According to r²SCAN+D3(BJ)+SOC, In1 Sc1 Te3 (space group P2₁/m, #11) has a formation energy from the elements of -0.93 eV per atom. At the HSE06 hybrid DFT level, Na2Ag2Al (space group Immm) shows a formation energy from the elements of 0.03 eV per atom. At the DFT (PBEsol) level, Cd3 Hg1 S1 Se1 Te2 (space group Cm, #8) shows a formation energy from the elements of -0.39 eV per atom. At the MACE-MPA-0 (machine-learned potential) level, TiMo3 (space group Fm-3m) shows a formation energy from the elements of -0.12 eV per atom.